DFT results

PBEsol+D3(BJ) gives CdZnS2 (P-4m2) an energy relative to the R3m structure of -12.39 meV/atom. PET-OMat-S (machine-learned potential) predicts that 3C-silicon carbide (F$\bar{4}$3m, No. 216) has an energy relative to the R3m structure of -4.25 meV/atom. MACE-MPA-0 (machine-learned potential) gives MgAl2O4 (Imma) an energy relative to the R3m structure of -2.37 meV/atom. DFT (r2SCAN) gives Ag1 Li1 O1 (F$\bar{4}$3m, No. 216) an energy relative to the R3m structure of 170.3 meV/atom. r²SCAN+rVV10 predicts that α-germanium selenide (remark: doubtful: it includes the strain energy of another functional's geometry) has an energy relative to the R3m structure of -15.96 meV/atom. WC gives BiAs (bismuth arsenide) (F$\bar{4}$3m, No. 216) (remark: doubtful: it includes the strain energy of another functional's geometry) an energy relative to the R3m structure of 322.4 meV/atom. PBEsol+U predicts that sphalerite (zinc sulfide) (remark: doubtful: it includes the strain energy of another functional's geometry) has an energy relative to the R3m structure of -1.08 meV/atom. MACE-MPA-0 (machine-learned potential) predicts that rhombohedral potassium niobate (R3m, No. 160) (relaxed from the Cc phase) has an energy relative to the R3m structure of 0.00 meV/atom.